monoclinic In2Ag2SiS6 (Cc, No. 9) by DFT-r2SCAN -> 1D u_rms(Ag) at 298 K 0.182 Å, 1D u_rms(In) at 298 K 0.121 Å, 1D u_rms(Si) at 298 K 0.101 Å, 1D u_rms(S) at 298 K 0.123 Å
trigonal CoTe2 (P-3m1, No. 164) by r2SCAN+rVV10 -> 1D u_rms(Co) at 298 K 0.095 Å, 1D u_rms(Te) at 298 K 0.096 Å
Pb2TeO5 (C2/c) by DFT-r2SCAN -> 1D u_rms(Pb) at 298 K 0.102 Å, 1D u_rms(Te) at 298 K 0.072 Å, 1D u_rms(O) at 298 K 0.107 Å
BeP2N4 (R-3) by DFT-r2SCAN -> 1D u_rms(Be) at 298 K 0.066 Å, 1D u_rms(P) at 298 K 0.047 Å, 1D u_rms(N) at 298 K 0.059 Å
trigonal TlNaF4 (P3_121, No. 152) by DFT-r2SCAN -> 1D u_rms(Na) at 298 K 0.123 Å, 1D u_rms(Tl) at 298 K 0.087 Å, 1D u_rms(F) at 298 K 0.123 Å
tetragonal Mn2TbSi2 (I4/mmm, No. 139) by DFT-r2SCAN -> 1D u_rms(Tb) at 298 K 0.071 Å, 1D u_rms(Mn) at 298 K 0.072 Å, 1D u_rms(Si) at 298 K 0.074 Å
cubic Cr2ZnSe2S2 (F-43m, No. 216) by DFT-r2SCAN -> 1D u_rms(Zn) at 298 K 0.092 Å, 1D u_rms(Cr) at 298 K 0.077 Å, 1D u_rms(Se) at 298 K 0.079 Å, 1D u_rms(S) at 298 K 0.080 Å
rhombohedral Zr3Rb2OF12 (R-3m, No. 166) by DFT-r2SCAN -> 1D u_rms(Rb) at 298 K 0.141 Å, 1D u_rms(Zr) at 298 K 0.071 Å, 1D u_rms(O) at 298 K 0.082 Å, 1D u_rms(F) at 298 K 0.107 Å